crystal	system	method	remark	overall reaction energy per atom removed [eV]
amorphous AlF3	reaction Al* + 3 F* + 2 HCl(g) → Al vacancy + AlFCl2(g) + 2 HF(g) at a top Al atom (originally bonded to 5 F), 1.39 nm² cell	rev-vdW-DF2//r²SCAN+rVV10	r2SCAN+rVV10 missed its lab check on which materials etch; one site of one small amorphous model	4.16
amorphous Al2O3 with 7.2 F per nm²	reaction Al* + 3 F* + 2 SiI4(g) → Al vacancy + AlFI2(g) + 2 SiFI3(g) at a top Al atom (originally bonded to 2 O and 2 F), 1.11 nm² cell	HSE06-D3(BJ)//r²SCAN+rVV10	r2SCAN+rVV10 missed its lab check on which materials etch; one patch of a glass that a learned potential made; the surface is metastable, as it has a lower form	2.87
bare a-HfO2	reaction Hf* + 4 Htfac(g) → Hf vacancy holding 4 H + Hf(tfac)4(g) (tfac = trifluoroacetylacetonate) at a top Hf atom (originally bonded to 5 O), cell area 1.19 nm²	ωB97M-V//r²SCAN+rVV10	r2SCAN+rVV10 missed its lab check on which materials etch; one patch of a glass that a learned potential made	-4.47